DFT results

When a ZrTe(10-11)/Ta$_3$N$_5$(001) junction is calculated with r2SCAN+rVV10 (remark: this method failed a lab check: work of separation), the work of separation W$_{sep}$ is 3.39 J/m².

We ran r2SCAN+rVV10 on R-3m LaCuO2(01-12) on P63mc ZnS(10-10) [4H polytype] and found that its work of separation W$_{sep}$ is 0.783 J/m², its shortest film–substrate distance is 1.94 Å and its interfacial dipole energy is -1.07 eV.

When Fm-3m Ba2MgWO6(111) on Cm AlGa3N4(010) [wurtzite (11-20)] is calculated with r2SCAN+rVV10, the work of separation W$_{sep}$ is 1.36 J/m², the shortest film–substrate distance is 1.81 Å and the interfacial dipole energy is -2.78 eV.

We ran r2SCAN+rVV10 on a Sr$_3$P$_2$O$_8$(01-12)/InGaSb$_2$(100) [zincblende (110)] junction, coincidence cell 2 and found that its work of separation W$_{sep}$ is 0.345 J/m², its shortest film–substrate distance is 2.22 Å and its interfacial dipole energy is -0.667 eV.

We ran r2SCAN+rVV10 on an As$_2$Te$_3$(100)/FeSe$_2$(001) junction and found that its work of separation W$_{sep}$ is 0.527 J/m², its shortest film–substrate distance is 2.26 Å and its interfacial dipole energy is -0.432 eV.

When a LaRhO$_3$(100)/Cu$_3$VS$_4$(110) junction is calculated with r2SCAN+rVV10, the work of separation W$_{sep}$ is 1.40 J/m², the shortest film–substrate distance is 2.01 Å and the interfacial dipole energy is -0.154 eV.

When I41/amd Sn(100) on Cmcm TiSi2(021), fit 4 is calculated with r2SCAN+rVV10, the work of separation W$_{sep}$ is 1.43 J/m², the shortest film–substrate distance is 2.66 Å and the contact potential difference Φ(film) − Φ(substrate) is -0.930 eV.

We ran r2SCAN+rVV10 on I41/amd NbBO4(110) on P41212 MgAs4(101) and found that its work of separation W$_{sep}$ is 0.577 J/m², its shortest film–substrate distance is 1.96 Å and its interfacial dipole energy is 0.885 eV.

We ran r2SCAN+rVV10 on R-3m Bi2Te2S(0001) on C2/c BiVO4(010) and found that its work of separation W$_{sep}$ is 0.309 J/m², its shortest film–substrate distance is 3.16 Å and its interfacial dipole energy is -0.357 eV.

We ran r2SCAN+rVV10 on Im-3m Na(110) on Fm-3m VH2(111), fit 2 and found that its work of separation W$_{sep}$ is 0.938 J/m², its shortest film–substrate distance is 2.26 Å and its contact potential difference Φ(film) − Φ(substrate) is -1.58 eV.

When a GeS(001)/CdCN$_2$(01-12) junction is calculated with r2SCAN+rVV10, the work of separation W$_{sep}$ is 0.335 J/m², the shortest film–substrate distance is 2.91 Å and the interfacial dipole energy is -0.339 eV.

When an InAs(111)A/hexagonal CdS(0001)B junction is calculated with r2SCAN+rVV10, the work of separation W$_{sep}$ is 1.68 J/m², the shortest film–substrate distance is 2.51 Å and the interfacial dipole energy is -1.14 eV.

We ran r2SCAN+rVV10 on a Cd$_2$GeAs$_4$(100)/Hf$_2$N$_2$S(0001) junction and found that its work of separation W$_{sep}$ is 0.830 J/m², its shortest film–substrate distance is 2.46 Å and its interfacial dipole energy is -0.181 eV.

We ran r2SCAN+rVV10 on a NiTe$_2$(0001)/FeSe$_2$(001) junction (remark: this method failed a lab check: work of separation) and found that its work of separation W$_{sep}$ is 0.628 J/m².

We ran r2SCAN+rVV10 on the HfO$_2$(−111) (baddeleyite structure)–Cu(111) interface (remark: this method failed a lab check: a work of adhesion's change between two substrates) and found that its work of separation W$_{sep}$ is 1.03 J/m², its work of adhesion (capped at twice the metal surface energy) is 1.03 J/m² and its equilibrium contact angle is 116 degrees.

When an YCuS$_2$(101)/SnO(001) junction is calculated with r2SCAN+rVV10, the work of separation W$_{sep}$ is 0.480 J/m², the shortest film–substrate distance is 2.58 Å and the interfacial dipole energy is 0.584 eV.

We ran r2SCAN+rVV10 on a RbTmO$_2$(0001)/BaSnO$_3$(110) junction and found that its work of separation W$_{sep}$ is 0.541 J/m², its shortest film–substrate distance is 2.81 Å and its interfacial dipole energy is -3.04 eV.

When an Al(110)/Gd$_2$O$_3$(110) junction is calculated with r2SCAN+rVV10 (remark: this method failed a lab check: work of separation), the work of separation W$_{sep}$ is 1.67 J/m².

We ran r2SCAN+rVV10 on a CdCN$_2$(01-12)/cubic CdSe(100) junction and found that its work of separation W$_{sep}$ is 0.499 J/m², its shortest film–substrate distance is 2.38 Å and its interfacial dipole energy is -0.510 eV.

When P63/mmc Cr2AlC(0001) on I-42m Cu2CdSiTe4(110) is calculated with r2SCAN+rVV10 (remark: this method failed a lab check: work of separation), the work of separation W$_{sep}$ is 2.65 J/m².

When a ZnSe(110)/ThOTe(001) junction is calculated with r2SCAN+rVV10, the work of separation W$_{sep}$ is 0.194 J/m², the shortest film–substrate distance is 3.60 Å and the interfacial dipole energy is 0.0264 eV.

When Im-3m W(100) on I23 Bi12GeO20(100) is calculated with r2SCAN+rVV10 (remark: this method failed a lab check: work of separation), the work of separation W$_{sep}$ is 3.34 J/m².

We ran r2SCAN+rVV10 on a Sn(100)/ThTe(110) junction, coincidence cell 2 and found that its work of separation W$_{sep}$ is 1.46 J/m², its shortest film–substrate distance is 3.25 Å and its contact potential difference Φ(film) − Φ(substrate) is 1.42 eV.

When an AlF$_3$(10-14)/GaAs(110) junction is calculated with r2SCAN+rVV10, the work of separation W$_{sep}$ is 0.563 J/m², the shortest film–substrate distance is 2.06 Å and the interfacial dipole energy is 1.74 eV.